[optB88-vdW//rev-vdW-DF2] C6H6(ads) layer on Mo2N(001) (β phase, Mo/N-term.), 1.62 nm² cell (remark: not checked against measurements): mean adsorption energy per adsorbate (negative if bound) (0.6 per nm²) = -2.51 eV, mean adsorption energy per adsorbate (negative if bound) (1.2 per nm²) = -2.52 eV, mean adsorption energy per adsorbate (negative if bound) (1.9 per nm²) = -2.52 eV, mean adsorption energy per adsorbate (negative if bound) (2.5 per nm²) = -2.14 eV
[LAK] Hf2Si in I4/mcm, no. 140 (remark: not checked against measurements): product ρλ of resistivity and mean free path (constant mean free path, along a) = 33.4 ×10⁻¹⁶ Ω m², product ρλ of resistivity and mean free path (constant mean free path, along c) = 12.3 ×10⁻¹⁶ Ω m², product ρλ of resistivity and mean free path (constant mean free path, averaged over directions) = 21.2 ×10⁻¹⁶ Ω m²
[r2SCAN meta-GGA] interstitial Cu in a-Si:H with 10 at.% H, charge +1, mean over cells (remark: a learned potential made the glass): net spin moment (at the start of migration) = 0 μB, distance from Cu to its nearest atom (at the start of migration) = 2.34 Å, strain energy of the glass (at the start of migration) = -0.03 eV
[DFT-LDA] 4L-MoS2 with an AbA–BcB–CaC–AbA stacking sequence, sites lettered from the bottom, anions in capitals, in an applied vertical field D/ε0, positive upward, atoms held fixed, steps are vacuum above minus below, without the applied field's own drop (remark: not checked against measurements): electrostatic potential step at -2 V/nm = -4418.2 mV, electrostatic potential step at -1 V/nm = -2334.3 mV, electrostatic potential step at -0.4 V/nm = -1084.3 mV, electrostatic potential step at 0 V/nm = -250.9 mV, electrostatic potential step at 0.4 V/nm = 582.6 mV, electrostatic potential step at 1 V/nm = 1832.6 mV
[TASK] near-interfacial V_O defect containing 2 added H atoms, a-HfO2 on a-InGa3Zn2O8, 1.4 Å into the amorphous InGa3Zn2O8 from interface 1 (remark: one site in one model; shallow levels aren't counted; the passivant doesn't stay bonded at the defect; includes a wider rearrangement of the stack): stable charge with the Fermi level at the VBM of amorphous InGa3Zn2O8 = 4 e, stable charge with the Fermi level at the CBM of amorphous InGa3Zn2O8 = 2 e
[PBE0-D3(BJ)] gaseous InCl2: In-Cl distance (centre to ligand) = 2.352 Å, intrinsic atomic orbital charge on the central In = 0.72 e, Bader charge on the central In = 1.12 e
[r2SCAN on HSE06 geometries] ordered Hf0.5Zr0.5O2 in Pc, no. 7, gallium dopant on a hafnium site (GaHf), polar orthorhombic phase, Hf and Zr in alternate (001) planes, charge -2, spin 1/2, about C1 symmetry, nucleus: O with 2 Zr at 2.11 to 2.17 Å, 1 Hf at 2.18 Å and 1 Ga at 2.28 Å, 2.28 Å from the atom with the most spin (remark: this charge is never the stable one; in a test radical the isotropic part was over 25% off the all-electron value): isotropic ¹⁷O hyperfine coupling a = -81.5 MHz, axial ¹⁷O hyperfine coupling b (A∥ = a + 2b) = -5.65 MHz
[transition-state theory on optB88-vdW//r2SCAN+rVV10] clean Cu(111), reaction Ru(tmm)(CO)3 → Ru(CO)3* + tmm* (Ru(tmm)(CO)3 = tricarbonyl(trimethylenemethane)ruthenium) at a full inhibitor layer of hexanethiol (bound by HexSH → C6H13S* + ½ H2; 6.1 per nm²), 1.48 nm² cell, gas at 10 Pa (remark: not checked against measurements; from a constrained structure, not a true saddle; the final products' energy is unknown; the inhibitors move aside, over an unknown barrier; with estimated vibrations): log10 of the net rate per site in s⁻¹, ignoring competing reactions (150 °C) = -93.7, log10 of the net rate per site in s⁻¹, ignoring competing reactions (250 °C) = -75.8, log10 of the net rate per site in s⁻¹, ignoring competing reactions (350 °C) = -63.7
[transition-state theory on r2SCAN+rVV10] bare W(110), reaction [C5H4N]* + Hf(MeCp)2Me(OMe) → Me* + [C5H4N]Hf(MeCp)2(OMe)* (Hf(MeCp)2Me(OMe) = methoxo(methyl)bis(methylcyclopentadienyl)hafnium) at a full inhibitor layer of pyridine (bound by pyridine → C5H4N* + ½ H2; 4.7 per nm²), less one molecule per cell,, 1.48 nm² cell, gas at 10 Pa (remark: not checked against measurements; from a constrained structure, not a true saddle; the top may be a constrained point on the way into the layer; with estimated vibrations): log10 of the prefactor of the reaction from the adsorbed state in s⁻¹ (250 °C) = 9.7, log10 of the rate constant of the reaction from the adsorbed state in s⁻¹ (250 °C) = 2.8
[DD-PBE0 on HSE06 geometries] Si-I, pair made of substitutional indium and substitutional indium (InSi–InSi), charge -1, spin 1/2, about D3d symmetry, nucleus: In with 3 Si at 2.51 Å and 1 In at 2.78 Å, part of the defect and with the most spin, mean of 2 alike: net spin on the atom (in its Voronoi cell) = 0.236 electrons
[r2SCAN with semicore states] Ga-Zn-O in the amorphous phase (Ga:Zn at. ratio 5:1), O atom (bonded to 3 Ga at 1.85 to 1.99 Å) (the higher in coupling of 2 such), defect-free, quenched sample 1 (remark: such values missed their lab check; a learned potential made the glass): quadrupole coupling C_Q of ¹⁷O = 5.87 MHz
[RPBE on rescaled rev-vdW-DF2 geometries] one Cl-for-Si substitution 2.5 Å deep in tetragonal MoSi2(112) with Si termination (remark: the same calculation in rev-vdW-DF2 missed its lab check on pure metals; metastable, as a structure with a displaced host atom lies lower): substitution energy (Cl taken from gaseous HCl minus ½ H2, Si returned to solid Si) = 4.18 eV, segregation energy (from the like site 4.4 Å deep, negative if this site is favored) = -0.15 eV
[DFT (PBEsol)] Cu_Ni substitutional defect at the coincidence interface between NiAl(110) and O-terminated SiO2(0001) (α-quartz), one solute atom per 1.74 nm², matched at 15:8 surface cells, rotated by 30°, SiO2 strained by 2.9% and 0.8% (remark: the same calculation in r2SCAN missed its lab check; an idealized interface, with no sites tried inside the SiO2; the partner has distorted; the conductor would break within itself first; the fracture surfaces are metastable; the bare oxygen-rich face may have a lower form): Rice-Wang change in the work of separation per solute atom (negative if embrittling) (solute on the NiAl fracture surface) = -0.08 eV
[optB88-vdW on rev-vdW-DF2 geometries] unmodified WO3(001) in the monoclinic phase, ordered monolayer of the alcohol C4H10O (R-OH → RO* + H*, R = butyl, H* on a surface anion) (remark: not checked against measurements; a small difference, which magnifies errors; at one density or more, protons moved, so the layer isn't quite the equation's product): reaction energy per added molecule (on going from 1.84 to 3.69 per nm², negative if favourable) = -1.8 eV
[TASK on r2SCAN geometries] Zn-doped GaAs (F-43m, 6.25% of Ga sites substituted, 1.4×10²¹ cm⁻³), periodic array of neutral dopants, at the undoped r2SCAN lattice, no spin-orbit coupling (remark: the same calculation in HSE06 missed its lab check): rise of the absorption edge (undoped host with as many holes in rigid bands) = 0.637 eV, optical effective mass (undoped host with as many holes in rigid bands) = 0.425 m_e, unscreened plasma energy (undoped host with as many holes in rigid bands) = 2.11 eV
[scalar-relativistic LDA] single gas-phase pair of neutral Br and Hg atoms, lowest electronic state found, classical scattering by the repulsive part of the potential, by centre-of-mass energy (remark: not checked against measurements): momentum-transfer cross section (at 100 eV) = 5.05 Å², momentum-transfer cross section (at 300 eV) = 3.29 Å², momentum-transfer cross section (at 1000 eV) = 1.89 Å², momentum-transfer cross section (at 3000 eV) = 1.04 Å²
[B2GP-PLYP-D3(BJ)//ωB97X-D3(BJ)] gas-phase dissociative electron attachment e⁻ + BMe3 → BMe2 + CH3⁻ (remark: not checked against measurements): thermochemical threshold energy at 0 K = 4.37 eV
[r2SCAN+rVV10] S-adsorbed Ru(0001) (θ = 1.3 S/nm², initially adsorbate-free surface), reaction 1/2 S2(g) → S(surface), 0.76 nm² cell (remark: this method missed its lab check): mean reaction energy (from zero up to this coverage) = -3.71 eV
[r2SCAN meta-GGA] interstitial Ru in organosilicate glass (SiCOH) with a methyl-to-Si ratio of 1, mean over cells' lowest sites (remark: not checked against measurements; the glass is a bond-switching model): transition level above valence band (+2/+1) = 0.82 eV, transition level above valence band (+1/0) = 2.13 eV, transition level above valence band (0/-1) = 4.62 eV
[optB86b-vdW] bilayer In2S3 in the α-In2Se3 structure with oppositely polarized layers (tetrahedral sides inward, AcBbA BcCaB stacking), sites lettered from the bottom, anions in capitals (remark: not checked against measurements; a layer's own planes slip at some shifts, so it may keep its form only by symmetry): electrostatic potential step (vacuum above minus below) = 10.9 mV, interlayer shear mode of rigid layers = 14.6 cm-1, interlayer breathing mode of rigid layers = 25.1 cm-1, mean electrostatic potential at the upper layer's atoms minus the lower's = 10.3 mV
[ωB97M-V/SMD//B3LYP-D4] NH3 attack on a SiH2(GeH3)-GeH3 cluster representing SiGe with Si–Ge bond rupture in aqueous medium, 3 further explicit waters, etchant at 1 mol/L, direct path with no adduct (remark: this method missed its lab check; ωB97M-V's barriers for Ge and SiGe are far above those from measured etch rates): gas-phase electronic part of the Gibbs energy barrier at 25 °C = 90.4 kJ/mol, continuum solvation part of the Gibbs energy barrier at 25 °C = -7.0 kJ/mol, zero-point part of the Gibbs energy barrier at 25 °C = -9.6 kJ/mol, thermal enthalpy part of the Gibbs energy barrier at 25 °C = 0.8 kJ/mol, entropic (-TΔS) part of the Gibbs energy barrier at 25 °C = 50.3 kJ/mol
[HSE06-D3(BJ)//r2SCAN+rVV10] OH-terminated amorphous SiO2 (4.1 OH nm⁻²), reaction O-H* + HfCl4 → O-HfCl3* + HCl at a full inhibitor layer of benzotriazole (bound by benzotriazole + OH* → C6H4N3* + H2O; 2.1 per nm²), less one molecule per cell,, 1.45 nm² cell (remark: not checked against measurements; one patch of a glass that a learned potential made; the reference layer relaxed to a lower form; the slab has a lower form): transition-state energy (relative to the separated reactants) = -0.16 eV, activation barrier (from the adsorbed state) = 1.27 eV, shift of the transition-state energy by the inhibitor (inhibited less uninhibited surface, each at its best site) = 0.58 eV, reaction energy (from the separated reactants to the adsorbed products) = -0.44 eV, reaction energy (from the separated reactants to the separated products) = -0.49 eV
[B2GP-PLYP-D3(BJ)//ωB97X-D3(BJ)] gaseous NbOF, name: fluorooxoniobium (remark: not checked against measurements; a ground state's spin is unsure): adiabatic electron affinity = 1.34 eV, anion vertical detachment energy = 1.52 eV
[r2SCAN ΔSCF on r2SCAN+rVV10 geometries] pristine NiAl (110) facet, surface Al atom (bonded to 6 Ni and 3 Al, and to Cl of the adsorbate; 0.1 Å above the adsorbate-free surface's top heavy atom) beside intact adsorbed MoOCl4, coverage 1.08 per nm² (remark: its lab check passed, but had no case like this; may be in another magnetic state; its calibration, in a metal, may not carry over; at best metastable, as a reacted form is lower): core-level Al 2p3/2 binding energy (from the Fermi level, calibrated to one measured line) = 72.82 eV